hexagonal Fr3Fe2Cl9 in P63/mmc was studied in r2SCAN+U+rVV10, where its mean force-constant self-term for Fr equals 30 N/m, its mean force-constant self-term for Fe equals 153 N/m and its mean force-constant self-term for Cl equals 67 N/m. Ba2Ag(BO3)2 in C2/m was studied in r2SCAN, where its mean force-constant self-term for Ag equals 205 N/m, its mean force-constant self-term for Ba equals 97 N/m, its mean force-constant self-term for B equals 581 N/m and its mean force-constant self-term for O equals 274 N/m. Within r2SCAN+rVV10, monoclinic Au2SbF8 in C2/m is found to have a mean force-constant self-term for Au of 257 N/m, a mean force-constant self-term for Sb of 752 N/m and a mean force-constant self-term for F of 159 N/m. Within r2SCAN+rVV10, hexagonal ordered W0.875Mo0.125Se2 in P-6m2 is found to have a mean force-constant self-term for W of 374 N/m, a mean force-constant self-term for Mo of 366 N/m and a mean force-constant self-term for Se of 203 N/m. MgAl2Te4 in I-42m was studied in r2SCAN+rVV10, where its mean force-constant self-term for Mg equals 85 N/m, its mean force-constant self-term for Al equals 130 N/m and its mean force-constant self-term for Te equals 106 N/m. tetragonal Cu2Te2O5Cl2 in P-4 was studied in r2SCAN, where its mean force-constant self-term for Cu equals 200 N/m, its mean force-constant self-term for Te equals 407 N/m, its mean force-constant self-term for Cl equals 66 N/m and its mean force-constant self-term for O equals 218 N/m. monoclinic AuCrS4 in P2/m was studied in r2SCAN, where its mean force-constant self-term for Au equals 239 N/m, its mean force-constant self-term for Cr equals 188 N/m and its mean force-constant self-term for S equals 156 N/m. Within r2SCAN, γ-tellurium dioxide is found to have a mean force-constant self-term for Te of 409 N/m and a mean force-constant self-term for O of 206 N/m. Within r2SCAN+rVV10, cubic Ag3NbSe4 in P-43m is found to have a mean force-constant self-term for Ag of 73 N/m, a mean force-constant self-term for Nb of 296 N/m and a mean force-constant self-term for Se of 136 N/m. Within r2SCAN, monoclinic Zn2MoO4(SeO3) in P21 is found to have a mean force-constant self-term for Zn of 152 N/m, a mean force-constant self-term for Mo of 965 N/m, a mean force-constant self-term for Se of 517 N/m and a mean force-constant self-term for O of 252 N/m. Within r2SCAN+rVV10, triclinic RuC4O4F6 in P-1 is found to have a mean force-constant self-term for Ru of 449 N/m, a mean force-constant self-term for C of 849 N/m, a mean force-constant self-term for O of 452 N/m and a mean force-constant self-term for F of 285 N/m. Within r2SCAN+rVV10, In2VTe4 in P-3m1 is found to have a mean force-constant self-term for In of 116 N/m, a mean force-constant self-term for V of 109 N/m and a mean force-constant self-term for Te of 101 N/m. Within r2SCAN+U, monoclinic iron(III) phosphate is found to have a mean force-constant self-term for Fe of 316 N/m, a mean force-constant self-term for P of 984 N/m and a mean force-constant self-term for O of 355 N/m. orthorhombic sodium iodate in Pnma was studied in r2SCAN, where its mean force-constant self-term for Na equals 53 N/m, its mean force-constant self-term for I equals 633 N/m and its mean force-constant self-term for O equals 215 N/m. orthorhombic ZrP2S7 in Fddd was studied in r2SCAN+rVV10, where its mean force-constant self-term for Zr equals 189 N/m, its mean force-constant self-term for P equals 380 N/m and its mean force-constant self-term for S equals 165 N/m. Within r2SCAN+rVV10, orthorhombic calcium bromide is found to have a mean force-constant self-term for Ca of 80 N/m and a mean force-constant self-term for Br of 51 N/m. orthorhombic digold trioxide in Fdd2 was studied in r2SCAN, where its mean force-constant self-term for Au equals 440 N/m and its mean force-constant self-term for O equals 241 N/m. Within r2SCAN, rhombohedral CuInAl4S8 in R3m is found to have a mean force-constant self-term for Cu of 68 N/m, a mean force-constant self-term for In of 167 N/m, a mean force-constant self-term for Al of 141 N/m and a mean force-constant self-term for S of 153 N/m. cubic Cu2ZrIn in Fm-3m was studied in r2SCAN, where its mean force-constant self-term for Cu equals 70 N/m, its mean force-constant self-term for Zr equals 152 N/m and its mean force-constant self-term for In equals 126 N/m. trigonal Sr3Fe3SbSi2O14 in P321 was studied in r2SCAN+U, where its mean force-constant self-term for Sr equals 100 N/m, its mean force-constant self-term for Fe equals 338 N/m, its mean force-constant self-term for Sb equals 599 N/m, its mean force-constant self-term for Si equals 719 N/m and its mean force-constant self-term for O equals 256 N/m. triclinic Ba2SmMoO6 in P-1 was studied in r2SCAN+U, where its mean force-constant self-term for Ba equals 85 N/m, its mean force-constant self-term for Sm equals 247 N/m, its mean force-constant self-term for Mo equals 454 N/m and its mean force-constant self-term for O equals 152 N/m. Within r2SCAN+U, Cu2NiSnO4 in P2/m is found to have a mean force-constant self-term for Cu of 169 N/m, a mean force-constant self-term for Ni of 201 N/m, a mean force-constant self-term for Sn of 419 N/m and a mean force-constant self-term for O of 237 N/m. Within r2SCAN, Cr3Ir in Pm-3n is found to have a mean force-constant self-term for Cr of 154 N/m and a mean force-constant self-term for Ir of 204 N/m. Within r2SCAN, tetragonal MgZrPt2Sb2 in I-42d is found to have a mean force-constant self-term for Mg of 74 N/m, a mean force-constant self-term for Zr of 206 N/m, a mean force-constant self-term for Pt of 151 N/m and a mean force-constant self-term for Sb of 161 N/m. Within r2SCAN+U, monoclinic FeAs2O6 in C2/m is found to have a mean force-constant self-term for Fe of 122 N/m, a mean force-constant self-term for As of 600 N/m and a mean force-constant self-term for O of 285 N/m. InSiSe3 in P-31m was studied in r2SCAN+rVV10, where its mean force-constant self-term for In equals 95 N/m, its mean force-constant self-term for Si equals 262 N/m and its mean force-constant self-term for Se equals 123 N/m. triclinic C14H14Cu2I2N4 in P-1 was studied in r2SCAN+rVV10, where its mean force-constant self-term for Cu equals 97 N/m, its mean force-constant self-term for C equals 799 N/m, its mean force-constant self-term for N equals 632 N/m, its mean force-constant self-term for H equals 226 N/m and its mean force-constant self-term for I equals 44 N/m. Within r2SCAN+U, monoclinic Ga2CrMoO6 in C2/c is found to have a mean force-constant self-term for Ga of 365 N/m, a mean force-constant self-term for Cr of 343 N/m, a mean force-constant self-term for Mo of 372 N/m and a mean force-constant self-term for O of 253 N/m. monoclinic lead(II) sulfite in P21/m was studied in r2SCAN, where its mean force-constant self-term for Pb equals 66 N/m, its mean force-constant self-term for S equals 694 N/m and its mean force-constant self-term for O equals 250 N/m. Within r2SCAN+rVV10, tetragonal TmAgTe2 in P-421m is found to have a mean force-constant self-term for Ag of 38 N/m, a mean force-constant self-term for Tm of 97 N/m and a mean force-constant self-term for Te of 98 N/m. cubic V2Si2O7 in Fd-3m was studied in r2SCAN+U, where its mean force-constant self-term for V equals 246 N/m, its mean force-constant self-term for Si equals 524 N/m and its mean force-constant self-term for O equals 333 N/m. Within r2SCAN, trigonal BaPdPtO6 in P312 is found to have a mean force-constant self-term for Ba of 69 N/m, a mean force-constant self-term for Pd of 570 N/m, a mean force-constant self-term for Pt of 711 N/m and a mean force-constant self-term for O of 207 N/m.